Crystal & Symmetry & Functional & Bulk modulus [GPa] \\
\hline
LiB6C & Amm2 & PBEsol & 202 \\
Cd8Hg2TeS3Se6 & Pm & Stillinger-Weber (force field) & 54 \\
PdCu3Ag5 & Imm2 & MACE-MPA-0 (machine-learned potential) & 103 \\
CdHg2SSe2 & Cmc21 & N12 & 49 \\
NbVO5 & Pmn21 & HISS & 127 \\
TiNi2Si2 & I4/mmm & HSE06 & 183 \\
AlGa3P2Sb2 & Pm & PET-OMAD-S (machine-learned potential) & 62 \\
Mg2Zn3S3O2 & P1 & HSE06 & 89 \\